First-principles data

CdF₆MgRb₂ (Fm3̄m), Cu on the Cd site, substituted fraction x = 1/4 by r2SCAN+D4 => ΔE_sub 2.30 eV
Pd₂Zn₂Zr (P4/mbm) by PBEsol (remark: doubtful) => electronic DOS in a window of about ±0.2 eV centered on the Fermi energy 0.642 states/eV per atom
Mn₄NbW (F4̄3m), Mo on the W site, substituted fraction x = 1/4 by PBEsol => lattice parameter a 6.669 Å, mean dopant–neighbour distance over the 16 closest atoms 2.796 Å, ΔV/V (per-atom volumes) -0.032 %
Ga₂GeMgN₄ (I4̄2m), S on the N site, dopant: S, 25% by BEEF-vdW (remark: doubtful: the cells may differ in a second way, such as a distortion that only some of them made, so their differences needn't come from the stated change) => computed widest DOS gap near the Fermi level EF 0.938 eV
Br₂I₂Nb (Immm), Te on the I site (site 1 of 2), substituted fraction x = 1/16 by HISS => computed widest DOS gap near the Fermi level EF 1.634 eV, computed occupied-unoccupied gap 1.634 eV, net μ_spin per cell 1 Bohr magnetons, largest single-site spin moment (m_max) 0.454 Bohr magnetons
(100)-oriented BFe₂ surface (I4/mcm), 7.5 Å thick film by r²SCAN (remark: doubtful) => specific surface energy 3.37 J/m²
La4SSe5 (Immm), (100) surface, 8.6 Å film by r²SCAN => ionization potential (IP) 5.30 eV
Pt₅SSe₉ (P3m1), neutral missing Se atom (site 7 of 9), relative to the pure elements, supercell of 45 atoms by PET-MAD-S 1.6 (machine-learned potential) (remark: doubtful: it includes the strain energy of another functional's geometry) => ΔEf 2.00 eV
Sc2MnGe2 (P4/mbm), (100) surface, 9.8 Å film by r2SCAN+rVV10 (remark: not the ground state) => total magnetic moment per atom 0.82 μB per atom
SnPb2CdTe4 (P2/m) by LDA (remark: doubtful: it includes the strain energy of another functional's geometry) => excess enthalpy over a mechanical mixture of Cmmm Pb₃CdTe₄ and Cmmm Sn₃CdTe₄ -3.501 meV/atom
ZnAs2 (P21/c), Ag substituting for Zn (site 1 of 2), 1 in 16 by HSE06 => computed widest DOS gap near the Fermi level EF 0.572 eV, computed occupied-unoccupied gap 0.000 eV [experiment: undoped ZnAs2 (P21/c): band gap = 0.92 eV]
chernovite-(Y) (AsO₄Y) by PBE0 => computed bandgap energy 6.55 eV